Ag₅AlLa₆(010) [Cmmm], 8.0 Å film
functional: r2SCAN
specific surface energy: 0.78 J m⁻²

InGa2AlO6 [C2/c], (001) surface, 7.8 Å film
functional: LDA
EA: 5.41 eV

AgCaLaMg [P4mm], Li incorporated on the Mg sublattice, 1 in 8
functional: r2SCAN+SOC
density of states within about 0.4 eV of the Fermi energy: 0.816 states/eV per atom

Al₃Pd [Pnma], neutral Pd vacancy, 32-atom cell, Pd-rich
functional: HSE06
remark: doubtful: it includes the strain energy of another functional's geometry
ΔE_f: 3.01 eV